Calculated properties

| Formula | System | Functional | Ground-state Bader charge of Hf [e] | Change in Hf Bader charge relative to the perfect crystal [e] |
|---|---|---|---|---|
| monoclinic HfO2 | nearest-neighbor H(i)–Sn(Hf) pair, charge +1, atom: Hf with 7 O at 2.07 to 2.20 Å and 1 H at 2.39 Å, 2.4 Å from the defect | r²SCAN | 2.64 | -0.01 |